Simulation summary

LDA run on (Sc, Ta) co-doped rutile TiO2 with 1 Sc and 1 Ta on Ti sites in 16 formula units, lowest arrangement found, stress-free, space group Fmm2 (remark: not checked against measurements) finished: calculated E_gap = 1.88 eV
optB88-vdW//rev-vdW-DF2 run on PF3 adsorbed on P-precovered Rh(111) with 5.1 P atoms per nm², 1.57 nm² surface supercell (remark: the same calculation in rev-vdW-DF2 missed its lab check on clean surfaces; the surface itself rearranges; the clean surface's cell may differ in width) finished: ΔE_ads relative to the clean surface (positive = weaker adsorption) = 0.36 eV
one-shot HSE06 on r2SCAN+rVV10 orbitals and geometries run on T-phase (P42/nmc) HfO2 (100) film with 8 layers of metal ions and vacuum on both sides, top and bottom surfaces each with 1 O swapped for as many NH per 37 Å², Miller indices of the 3.6 × 3.6 × 5.2 Å cell (remark: not checked against measurements; the film left that phase as it relaxed, and what it became depends on the search) finished: area-normalized excess energy ΔE/2A (average of both faces, relative to the crystal and free NH3 and H2O at 0 K) = 1.671 J m⁻², relative energy (references: monoclinic P21/c bulk, free NH3 and free H2O, 0 K) = 634.9 meV per cation
r2SCAN+rVV10 run on clean tungsten (110) surface, full inhibitor layer of benzotriazole (bound by benzotriazole → C6H5N3*), 1.48 nm² slab cell, inhibitor loading 2.0 molecules/nm² (remark: sensitive to the site) finished: largest pinhole diameter after desorption of the least strongly bound molecule = 6.3 Å, covered area fraction (van der Waals spheres) = 0.83, largest opening diameter = 2.2 Å, mean top-atom height of the adsorbed molecules above the surface = 3.4 Å
DD-RSH-CAM run on ZnTe, Au substitutional on Zn (AuZn) (remark: this charge state isn't settled) finished: nearest-neighbour Au–Te distance, charge state +1 = 2.66 Å, Δr(Au) from the lattice site, q = +1 = 0.11 Å, nearest-neighbour Au–Te distance, charge state 0 = 2.67 Å, Δr(Au) from the lattice site, q = 0 = 0.08 Å
r2SCAN run on CuZrGe (space group Pnma, orthorhombic), lattice parameters b < a < c finished: a-axis lattice constant = 6.563 Å, unit-cell edge length b = 3.993 Å, lattice parameter c = 7.379 Å
r2SCAN+rVV10 run on rock salt AlN with Lu on 25% of the cation sites, stress-free, one quasi-random Al36Lu12N48 cell (remark: not checked against measurements) finished: unit-cell parameter a = 4.259 Å
r2SCAN on PBEsol geometries run on TiSi2 (space group Cmcm), randomly placed Si vacancies, 12.1 per 100 lattice sites, or 18% of the Si sites finished: rough proportion of the projected density of states (PDOS) at the Fermi energy due to titanium = 87 %, rough proportion of the projected density of states (PDOS) at the Fermi energy due to silicon = 13 %
r2SCAN+rVV10 run on SiH4 on clean Ir(111), coverage 0.98 per nm², reacted: split into SiH (on Ir) and 3 × H (on Ir), 3 Si-H bonds opened (remark: this method missed its lab check) finished: reaction energy for chemisorption from the gas, with reaction at the surface (negative = exothermic) = -3.65 eV
r2SCAN-D4//ωB97X-D3(BJ) run on bimolecular gas-phase abstraction step Cl + SiHCl3 → SiCl3 + HCl (remark: the same calculation in ωB97M-V missed its lab check on activation energies) finished: enthalpic barrier at 298 K from infinitely separated reactants along the doublet reaction path = -6.6 kJ mol⁻¹
rev-vdW-DF2 run on C at a subsurface interstitial site of Ru(0001), C coverage of 1.7 atoms/nm², most favorable site at most 2.15 Å beneath the surface (remark: this method missed its lab check on pure metals) finished: C absorption energy relative to CH4(g) − 2 H2(g) (negative if exothermic) = 2.31 eV, ΔE vs. C(ads) = 1.18 eV
r2SCAN+rVV10 run on oxygen-deficient Mg-doped rutile TiO2 (1 Ti-site Mg and 1 O vacancy in 8 f.u.), lowest-energy configuration found, (110) film under 0% biaxial strain, space group Cm (remark: not checked against measurements; for one orientation of the dopants) finished: mean bond distance around Mg = 1.989 Å, shortest nearest-neighbour bond length at Mg sites = 1.973 Å, effective coordination number (ECN) of magnesium = 5, maximum deviation of magnesium from its ideal crystallographic position = 0.14 Å, mean bond distance around Ti = 1.931 Å, shortest nearest-neighbour bond length at Ti sites = 1.745 Å
HSE06 run on B-Nb2O5 (space group C2/c, monoclinic), Sn substitutional on Nb (SnNb), atoms exchanged with reservoirs of the pure elements (remark: a hybrid suits this metal reservoir poorly; not checked against measurements) finished: defect formation energy E^f for a mid-gap Fermi level = 5.14 eV, favored charge state for the Fermi level at the gap center = -1 e, defect formation energy of the +1 charge state for EF at the valence band edge = 5.58 eV, defect formation energy of the 0 charge state for EF at the valence band edge = 6.21 eV, defect formation energy of the -1 charge state for EF at the valence band edge = 7.23 eV
r2SCAN+rVV10 run on α-cristobalite SiO2(101) surface with a single-silanol density of 4.9 nm⁻², reaction O-Ru(C5H5)* + H2 → O-RuH* + CpH (co-reactant's ligand exchange; following O-H* + RuCp2 → O-Ru(C5H5)* + CpH; the grafted Ru is bonded to one O and one OH of the surface), surface cell area 1.63 nm² (remark: this method missed its lab check on barriers; a spin crossing wasn't calculated) finished: activation barrier from the adsorbed state = 1.45 eV, transition-state energy relative to the separated reactants = 1.03 eV, activation energy of the reverse reaction starting from the adsorbed products = 0.91 eV, overall energy barrier including desorption (largest rise from any state to a later one) = 3.19 eV
RPBE run on a 4-atom Mg cluster on Cu(111), lowest form found, unreacted with the surface (remark: the same calculation in r2SCAN+rVV10 missed its lab check) finished: −E_form per atom of the adsorbed cluster, relative to isolated adatoms (positive = stable) = -0.02 eV, excess energy per atom relative to the bulk metal = 0.01 eV, binding energy per atom relative to free atoms (positive = bound) = 1.33 eV, energy to split into supported clusters of 2 and 2 atoms = 0.11 eV
harmonic transition-state theory on rev-vdW-DF2 run on reaction between adsorbed RhH(PF3)4 and one hydrogen adatom giving surface-bound Rh(PF3)4 and H2 on the Si-terminated (011) face of MnP-structured RhSi (axes chosen so that b < a < c) (remark: this method missed its lab check on barriers) finished: log10 of the forward rate constant in s⁻¹ at 200 °C, per site at unit coverages = 6.8, log10 of the forward rate constant in s⁻¹ at 300 °C, per site at unit coverages = 7.7, log10 of the forward rate constant in s⁻¹ at 400 °C, per site at unit coverages = 8.3, log10 of the reverse rate constant in s⁻¹ at 300 °C, per site at unit coverages = 2.7
ωB97M-V/SMD//B3LYP-D4 run on Ta–N bond-breaking step in wet etching of surface-oxidized tantalum nitride by aqueous HF with H3O⁺ (TaO(OH)2-NHTaO(OH)2 cluster), explicit solvation by 3 extra waters, 1 molar etchant in preassociated form, bond from metal to entering group formed first (remark: this method missed its lab check; includes the metal's uptake of water; the metal may hold too few waters; forms with a further bridge, which can be much lower, were left out) finished: electronic energy of the pre-reaction complex with respect to the separated reactants = -199.8 kJ mol⁻¹, ΔE_elec of TS1 (Ta–F formation, H transfer) vs. separated reactants = -189.7 kJ mol⁻¹, ΔE_elec (separated reactants → INT, bond intact, new metal-bound group other than H2O) = -265.8 kJ mol⁻¹, electronic energy of the second saddle point (Ta-N breaking) relative to the separated-reactant asymptote = -206.3 kJ mol⁻¹, Eel(product complex) − Eel(separated reactants) = -309.2 kJ mol⁻¹
HSE06 run on N on C's site with added H near the interface of SiO2 on 4H-SiC(11-20), 2.4 Å deep in the 4H-SiC, measured from interface 1 (remark: one site in one model; this method missed its lab check) finished: C-13 Fermi-contact coupling constant of the atom with the highest spin density, charge state +1 = 56.0 MHz
LAK on r2SCAN geometries run on amorphous gallium-zinc oxide (1:5 Ga:Zn), O atom (bonded to 4 Zn; 3.74 Å from the defect) at an O vacancy holding two H (charge +2; as one H on metal and a hydroxyl; the missing O was bonded to 4 Zn; nearest metals Zn at 2.1 Å, Zn at 2.2 Å, Zn at 2.3 Å, Zn at 2.8 Å and Zn at 3.7 Å) (remark: such values missed their lab check; a learned potential made the glass) finished: ¹⁷O quadrupolar coupling constant C_Q = -3.05 MHz
scalar-relativistic CCSD(T) run on two-atom system of uncharged N and Kr in free space, lowest state found, impact parameter b = 0, vs. Ecm (remark: not checked against measurements) finished: closest-approach distance at 1 eV = 2.260 Å, closest-approach distance at 3 eV = 1.822 Å, closest-approach distance at 10 eV = 1.332 Å, closest-approach distance at 30 eV = 1.086 Å, closest-approach distance at 100 eV = 0.843 Å, closest-approach distance at 300 eV = 0.616 Å
r2SCAN+rVV10 run on tetragonal (P42/nmc) ZrO2:La with La at a cation-site fraction of 6.25% and compensating V_O at an O-site fraction of 1.56%, in-plane lattice fixed to the polar phase's (001) plane at -2% biaxial strain, most stable orientation of this phase, one Zr30La2O63 special quasirandom structure finished: effective CN of La = 7.2, mean bond length around La = 2.411 Å, effective CN of Zr = 6.5, mean bond length around Zr = 2.141 Å, effective CN of O = 3.3, mean bond length around O = 2.149 Å
PBEsol run on Co (space group P63/mmc, hexagonal), cleavage along a (0001) plane doped with Y at Co sites, Y areal density 4.78 nm⁻², i.e. 1 per 4 in-plane primitive cells, uncharged cell, interlayer spacing 1.98 Å at the cut finished: energy per unit area to pull the two half-crystals rigidly apart by 0.25 Å = 0.324 J m⁻², energy per unit area to pull the two half-crystals rigidly apart by 0.45 Å = 0.839 J m⁻², energy per unit area to pull the two half-crystals rigidly apart by 0.57 Å = 1.186 J m⁻², energy per unit area to pull the two half-crystals rigidly apart by 0.65 Å = 1.416 J m⁻², energy per unit area to pull the two half-crystals rigidly apart by 0.9 Å = 2.099 J m⁻², energy per unit area to pull the two half-crystals rigidly apart by 1.4 Å = 3.151 J m⁻²
HSE06 on r2SCAN geometries run on amorphous indium-gallium oxide (3:1 In:Ga), In atom (neighbours O at 2.09, 2.10, 2.12, 2.23 and 2.36 Å; nearest metal In at 3.07 Å; 4.68 Å from the defect) at an O vacancy (charge +1; the missing O was bonded to 3 In and 1 Ga; nearest metals Ga at 1.8 Å, In at 2.3 Å, In at 2.4 Å, In at 3.2 Å and In at 3.7 Å) (remark: a learned potential made the glass; it may ionize in a larger cell; this form is never the stable one in HSE06) finished: s-orbital spin population in the atom's PAW sphere = 0.005 electrons, on-site p spin magnetisation within the PAW radius = 0.002 electrons, d component of the site-projected spin magnetisation (PAW sphere) = 0.001 electrons
ωB97M-V/SMD//B3LYP-D4 with no outer waters run on [PtCl2(H2O)2] in water, SP-4 geometry, singlet spin state finished: Pt–Cl Wiberg bond index = 0.58, Wiberg bond index for Pt–O(aqua) = 0.28